First-principles data

According to DFT (r2SCAN), K substituting for Sr in SrAg2S2 in Fddd (1 in 6) has a lattice constant a of 8.784 Å, a lattice constant b of 8.531 Å, a cell parameter along the c axis of 12.89 Å, an average nearest-neighbor distance at the 6-coordinate dopant site of 3.218 Å and a change in cell volume per atom of 1.128 %.